Computed values

r²SCAN gives one oxygen atom introduced into the amorphous Ti₃₇Al₂₇C₃₆ structure (in one cell, at the highest saddle of the easiest endless path, with nearby atoms Al 1.80, Al 1.87, Ti 1.96, Ti 2.46 Å away) (remark: a learned potential made the glass) a Bader charge on O of -1.65 e, an approximate volume change per added O atom of 3.7 Å³ and a maximum host-atom displacement d_max (found for aluminum) of 0.33 Å.

r2SCAN-D4/SMD//B3LYP-D4 predicts that Si-N bond breaking by HF₂⁻ (aqueous, SiO_xN_y cluster model Si(OSiH₃)(NH₂)₂-NHSiH₃) (3 additional explicit H₂O, etchant at 1 mol L⁻¹, associative reaction path) (remark: this method missed its lab check; probably overstates the barrier, as another protonated group would leave first; ωB97M-V's Si-N barriers are far below those from measured etch rates) has a Gibbs free energy barrier at 25 °C (largest rise from the reactants or any preceding minimum) of 79.2 kJ/mol and a log10 of the Eyring rate constant per bond (s⁻¹) at 25 °C and 1 M etchant of -1.1.

r2SCAN-D4//ωB97X-D3(BJ) gives the gas-phase ion-pair formation e⁻ + Pd(acac)2 → Pd(acac)⁺ + acac⁻ + e⁻ (acac: acetylacetonato) (remark: not checked against measurements) a thermodynamic energy threshold E_thr at 0 K of 8.32 eV.

rev-vdW-DF2//r2SCAN+rVV10 gives the removal of one surface atom as SiCl3(g) on monolayer H-terminated Si(111) (one H per top Si atom) after adsorbing 2.6 HCl molecules per nm² (simulation cell with a 1.15 nm² cross-section parallel to the surface) (remark: not checked against measurements; a rebuilt layer, which a real surface needn't reach; an upper bound) a lowest removal energy found among the sites, with any ligands supplied by the surface of 3.10 eV.